DFT results

| Crystal | Space group | Case | Theory | Remark | Distance between K and its nearest neighbor N in the 0 charge state [Å] |
|---|---|---|---|---|---|
| Al7BN8 | Cm | interstitial K, an ordered alloy | DD-RSH-CAM | the guest may have taken a host atom's site | 2.39 |